DFT results

Calculations on BeCrN4Zn2 (#82) with r2SCAN yield a mass density of 5.10 g/cm^3, an E_compound − E_competing phases of 55 meV/atom and an energy of cohesion of 4.13 eV atom⁻¹.
Calculations on PdSiSr (#198) with r2SCAN yield a mass density of 5.30 g/cm^3, an energy of cohesion of 4.33 eV atom⁻¹ and a density of states at the Fermi energy of 0.20 per eV per atom.
With vdW-DF-cx, we obtain for CaS2Sn (#166) a mass density of 3.91 g/cm^3.
Calculations on H8NaTc (#38) with r2SCAN yield a mass density of 2.44 g/cm^3 and an energy of cohesion of 2.64 eV atom⁻¹.
Calculations on MnNiAs (Pnma) with r2SCAN yield a mass density of 7.53 g/cm^3, an E_compound − E_competing phases of 17 meV/atom, an energy of cohesion of 3.98 eV atom⁻¹ and a density of states at the Fermi energy of 0.24 per eV per atom.
With r2SCAN, we obtain for Ca3Fe4TiO12 (Cm) a mass density of 4.59 g/cm^3, an E_compound − E_competing phases of 82 meV/atom, an energy of cohesion of 5.52 eV atom⁻¹ and a density of states at the Fermi energy of 0.08 per eV per atom.
Calculations on Au2O4Sr (#88) with r2SCAN yield a mass density of 9.21 g/cm^3, an E_compound − E_competing phases of -220 meV/atom and an energy of cohesion of 4.10 eV atom⁻¹.
With r2SCAN, we obtain for CaHf2O6Sr (#146) a mass density of 7.21 g/cm^3, an E_compound − E_competing phases of 21 meV/atom and an energy of cohesion of 7.00 eV atom⁻¹.
Calculations on La2Bi4Te7F4 (R-3m) with r2SCAN+rVV10 yield a mass density of 7.31 g/cm^3, an E_compound − E_competing phases of 16 meV/atom and an energy of cohesion of 4.10 eV atom⁻¹.
Calculations on RbKSnS2 (Pnma) with r2SCAN+rVV10 yield a mass density of 3.21 g/cm^3 and an energy of cohesion of 3.39 eV atom⁻¹.
With r2SCAN, we obtain for AlNbPt (#62) a mass density of 10.97 g/cm^3, an E_compound − E_competing phases of 55 meV/atom, an energy of cohesion of 5.99 eV atom⁻¹ and a density of states at the Fermi energy of 0.28 per eV per atom.
Calculations on NRe3W (#186) with r2SCAN yield a mass density of 19.41 g/cm^3, an E_compound − E_competing phases of 77 meV/atom, an energy of cohesion of 7.19 eV atom⁻¹ and a density of states at the Fermi energy of 0.57 per eV per atom.